- L12 Zn3Nb: r2SCAN+rVV10 calculated density 8.17 g/cm³, cohesive energy 3.16 eV/atom, DOS at E_F 0.318 per eV per atom
- AlRh4Si3 [R3]: r2SCAN meta-GGA calculated density 8.30 g/cm³, ΔE vs. competing phases 55 meV/atom, cohesive energy 5.79 eV/atom, DOS at E_F 0.60 per eV per atom
- CuPtBa2 [R3m]: r2SCAN+rVV10 calculated density 6.17 g/cm³, ΔE vs. competing phases 51 meV/atom, cohesive energy 4.13 eV/atom, DOS at E_F 0.98 per eV per atom
- HfZrCN [R3m]: r2SCAN meta-GGA calculated density 9.97 g/cm³, ΔE vs. competing phases 8 meV/atom, cohesive energy 7.66 eV/atom, DOS at E_F 0.23 per eV per atom
- Cu3PdLa2 [Pmma]: r2SCAN meta-GGA calculated density 7.54 g/cm³, ΔE vs. competing phases 9 meV/atom, cohesive energy 4.32 eV/atom, DOS at E_F 0.71 per eV per atom
- Mg12CTe8Se4 [P1], without spin polarization: r2SCAN+rVV10 calculated density 3.74 g/cm³, cohesive energy 3.32 eV/atom
- InBa2 [Pnma]: r2SCAN meta-GGA calculated density 4.82 g/cm³, ΔE vs. competing phases 9 meV/atom, cohesive energy 2.58 eV/atom, DOS at E_F 1.27 per eV per atom
- HgMgSi2P4 [I-4]: r2SCAN meta-GGA calculated density 4.02 g/cm³, ΔE vs. competing phases -6 meV/atom, cohesive energy 3.47 eV/atom
- Y15MoPt16P16 [Fmm2], no spin: r2SCAN meta-GGA calculated density 9.33 g/cm³, cohesive energy 5.84 eV/atom, DOS at E_F 0.402 per eV per atom
- ErMnO3 [Pnma]: r2SCAN+U calculated density 8.07 g/cm³, ΔE vs. competing phases 21 meV/atom [observed: ErMnO3 (hexagonal, P63cm): density = 7.282 g/cm³ (X-ray diffraction)]
- V5SiC2 [I4/mcm]: DFT-LDA calculated density 6.25 g/cm³, ΔE vs. competing phases -9 meV/atom, DOS at E_F 0.42 per eV per atom
- SnHg3Mg4 [P4/mmm]: r2SCAN meta-GGA calculated density 7.96 g/cm³, ΔE vs. competing phases 33 meV/atom, cohesive energy 1.62 eV/atom, DOS at E_F 0.32 per eV per atom
- CaAl2Si2-type Cd2BaAs2: r2SCAN meta-GGA calculated density 6.15 g/cm³, ΔE vs. competing phases -86 meV/atom, cohesive energy 2.79 eV/atom
- Cd3Au2K [P6/mmm]: r2SCAN meta-GGA calculated density 8.63 g/cm³, ΔE vs. competing phases 25 meV/atom, cohesive energy 2.07 eV/atom, DOS at E_F 0.30 per eV per atom
- Pr2Sn2O7 [Fd-3m]: r2SCAN meta-GGA calculated density 6.90 g/cm³, ΔE vs. competing phases -126 meV/atom
- CoNdSi2 [Cmcm]: r2SCAN meta-GGA calculated density 6.29 g/cm³, ΔE vs. competing phases -20 meV/atom, DOS at E_F 0.47 per eV per atom
- Mg6YPr [R-3m]: r2SCAN meta-GGA calculated density 3.11 g/cm³, ΔE vs. competing phases 2 meV/atom, DOS at E_F 0.46 per eV per atom
- Cu2RhTi [I4/mmm]: r2SCAN+rVV10 calculated density 8.99 g/cm³, ΔE vs. competing phases -11 meV/atom, cohesive energy 5.16 eV/atom, DOS at E_F 0.43 per eV per atom
- Cd3Hg2TeSe4 [Imm2]: r2SCAN+rVV10 calculated density 6.60 g/cm³, ΔE vs. competing phases 41 meV/atom, cohesive energy 2.36 eV/atom
- AlCuOTe [P4/nmm]: HSE06 hybrid DFT calculated density 6.34 g/cm³, ΔE vs. competing phases 489 meV/atom
- Ga5Pd [I4/mcm]: DFT (PBEsol) calculated density 7.46 g/cm³, ΔE vs. competing phases -16 meV/atom, DOS at E_F 0.24 per eV per atom
- VMnO3 [P-1]: r2SCAN+U calculated density 4.82 g/cm³, ΔE vs. competing phases 11 meV/atom
- Ga3RhY3 [Cmcm]: r2SCAN meta-GGA calculated density 6.38 g/cm³, ΔE vs. competing phases 83 meV/atom, cohesive energy 4.52 eV/atom, DOS at E_F 0.52 per eV per atom
- Tc2N [P63/mmc]: r2SCAN meta-GGA calculated density 10.44 g/cm³, ΔE vs. competing phases -27 meV/atom, cohesive energy 5.98 eV/atom, DOS at E_F 0.46 per eV per atom